reaction Mo(N(CH3)2)4(g) + 2 BH3(g) → Mo(s) + 2 BH2N(CH3)2(g) + 2 CH2NH(g) + 2 CH4(g); RPBE//rev-vdW-DF2 (remark: this method missed its lab check, putting depositions too far uphill); electronic reaction energy: -4.59 eV; reaction free energy with each gas at 1 bar (200 °C): -6.67 eV; reaction free energy with each gas at 1 bar (300 °C): -7.10 eV; reaction free energy with each gas at 1 bar (400 °C): -7.52 eV
reaction Rh(MeCp)(chd)(g) + 24 H2O(g) → Rh(s) + 12 CO2(g) + 63/2 H2(g), chd: 1,3-cyclohexadiene; rev-vdW-DF2 (remark: this method missed its lab check, putting depositions too far uphill); electronic reaction energy: 10.72 eV; reaction free energy with each gas at 1 bar (200 °C): -4.22 eV; reaction free energy with each gas at 1 bar (300 °C): -6.18 eV; reaction free energy with each gas at 1 bar (400 °C): -8.23 eV
reaction Ir(CH2CHCH2)(CO)3(g) → Ir(s) + 1/2 CH3CHCH2(g) + 1/2 CH2CCH2(g) + 3 CO(g); r2SCAN+rVV10//rev-vdW-DF2 (remark: this method missed its lab check, putting depositions too far uphill); electronic reaction energy: 2.50 eV; reaction free energy with each gas at 1 bar (200 °C): 0.22 eV; reaction free energy with each gas at 1 bar (300 °C): -0.21 eV; reaction free energy with each gas at 1 bar (400 °C): -0.63 eV
reaction 1/3 Ru3(CO)12(g) + 4 O3(g) → Ru(s) + 4 CO2(g) + 4 O2(g); rev-vdW-DF2 (remark: this method missed its lab check, putting depositions too far uphill); electronic reaction energy: -14.83 eV; reaction free energy with each gas at 1 bar (200 °C): -16.98 eV; reaction free energy with each gas at 1 bar (300 °C): -17.44 eV; reaction free energy with each gas at 1 bar (400 °C): -17.89 eV